First-principles data

| Crystal | Symmetry | Case | Theory | Result |
|---|---|---|---|---|
| RuCuAl2 | Cmme | substitutional Co impurity at the Cu site (Co(Cu)), 1 out of 8 | DFT (PBEsol) | lattice parameter a 5.065 angstrom; unit-cell edge length b 8.105 angstrom; c lattice constant 5.104 angstrom; avg. dopant–NN distance (12 neighbors) 2.644 angstrom; relative change in volume per atom -0.278 % |
| Mn2CrO4 | C2/c | - | DFT (r2SCAN) | lattice parameter a 8.259 angstrom; unit-cell edge length b 8.327 angstrom; c lattice constant 6.003 angstrom |
| ordered GeS0.5Se0.5 | P2_1/m | substitutional Sb impurity at the Se site (Sb(Se)), 12.5% Sb substitution | rev-vdW-DF2 | lattice parameter a 4.348 angstrom; unit-cell edge length b 3.787 angstrom; c lattice constant 10.87 angstrom; avg. dopant–NN distance (3 neighbors) 2.751 angstrom; relative change in volume per atom 0.756 % |
| ordered Hf0.5Ti0.5Si2 | Pm | - | DFT (PBEsol) | lattice parameter a 3.583 angstrom; unit-cell edge length b 3.594 angstrom; crystallographic density Dx 6.279 g/cm^3; nearest-neighbor distance averaged over all atoms 2.519 angstrom; average distance from Hf to its 10 nearest neighbors 2.756 angstrom |